Computed values

Compound & Case & Theory & Remark & Result \\
\hline
amorphous TiSi2O6 & one CH4 molecule & transition-state theory on PBE0-D3(BJ) on r²SCAN+rVV10 geometries & not checked against measurements; a learned potential made the glass; uncertain by an order of magnitude or more; a real film may be far more permeable; in some cells a lower path may be missing & 5-cell median of log₁₀ permeability at 25 °C in the dilute limit, with permeability in mol·m/(m²·s·Pa) -47.7; 5-cell median of log₁₀ permeability at 200 °C in the dilute limit, with permeability in mol·m/(m²·s·Pa) -35.7; 5-cell median of log₁₀ permeability at 400 °C in the dilute limit, with permeability in mol·m/(m²·s·Pa) -29.6; 5-cell median of log₁₀ permeability at 900 °C in the dilute limit, with permeability in mol·m/(m²·s·Pa) -23.3 \\
amorphous-phase GeSe2 & one CO2 molecule & transition-state theory on rev-vdW-DF2 on r²SCAN+rVV10 geometries & not checked against measurements; a learned potential made the glass; may hold only below about 10^5 Pa; uncertain by an order of magnitude or more; a real film may be far more permeable; in some cells counted from a lower form of the glass, or the top is approximate, as no saddle converged & 5-cell median of log₁₀ permeability at 25 °C in the dilute limit, with permeability in mol·m/(m²·s·Pa) -23.3 \\
amorphous Na2Si2O5 & one H2 molecule & transition-state theory on rev-vdW-DF2 on r²SCAN+rVV10 geometries & not checked against measurements; a learned potential made the glass; uncertain by an order of magnitude or more; a real film may be far more permeable; in some cells the top is approximate, as no saddle converged, or one of the path's saddles is unconfirmed, so the barrier may be too low, or a lower path may be missing & 5-cell median of log₁₀ permeability at 25 °C in the dilute limit, with permeability in mol·m/(m²·s·Pa) -27.3; 5-cell median of log₁₀ permeability at 200 °C in the dilute limit, with permeability in mol·m/(m²·s·Pa) -22.2; 5-cell median of log₁₀ permeability at 400 °C in the dilute limit, with permeability in mol·m/(m²·s·Pa) -19.6 \\
amorphous-phase GeO2 & one NH3 molecule & transition-state theory on rev-vdW-DF2 on r²SCAN+rVV10 geometries & not checked against measurements; a learned potential made the glass; may hold only below about 10^-8 Pa; uncertain by an order of magnitude or more; a real film may be far more permeable; in some cells a lower path may be missing, or one of the path's saddles is unconfirmed, so the barrier may be too low & 5-cell median of log₁₀ permeability at 25 °C in the dilute limit, with permeability in mol·m/(m²·s·Pa) -19.6 \\